[r2SCAN+U] CaAgCu2Cl6 (P-1): nearest neighbours (Cu–Cl) = 2.24 Å, nearest neighbours (Ag–Cl) = 2.59 Å, nearest neighbours (Ca–Cl) = 2.70 Å